First-principles data

| Crystal | System | Theory | Remark | Result |
|---|---|---|---|---|
| interstitial H near the interface of SiO2 on relaxed Si0.5Ge0.5(001) | 8.6 Å into the Si0.5Ge0.5 from interface 1, bonded to 2 Si at charge +1, bonded to 1 Si at charge -1 | HSE06 | one site in one model | net spin magnetic moment in charge state -1 0.00 μ_B; nearest-neighbor distance of the H atom, to Si, charge state -1 1.610 Å; intrinsic atomic orbital charge, H atom, q = -1 -0.21 e |
| Cl-terminated Si(100)-(2×1), one Cl per dimer atom | etch step F(g) → F (on the site's own Si), with the surface's Si-Si (the named bond) parted (the first reaction of F• near the Si-Si back bond of (*Si)2SiCl2; once the site has reacted with 1 Cl2), 1.18 nm² cell | rev-vdW-DF2//r2SCAN+rVV10 | not checked against measurements; includes the strain of a crowded layer; its electronic state is in doubt | energy change from the separated reactants to the product -4.58 eV |
| the aqueous cleavage of the Si-N bond of Si(NH2)2(OH)-NHSiH3 (a cluster model of silicon nitride) by OH⁻ | 6 further explicit waters, etchant at 1 mol/L, associative path | ωB97M-V/SMD//B3LYP-D4 | this method missed its lab check; the change with temperature is unreliable; ωB97M-V's Si-N barriers are far below those from measured etch rates | Gibbs free energy barrier at 80 °C (largest rise from the reactants or any preceding minimum) 60.2 kJ/mol; log10 of the per-bond transition state theory rate in s⁻¹ at 80 °C in 1 M etchant 4.0 |
| 5-layer WSe2 with AbA BcB AbA BcB CaC stacking | sites lettered from the bottom, anions in capitals | optB86b-vdW | not checked against measurements; sensitive to the choice of valence shells | Eb per interface 24.83 meV/Å^2 |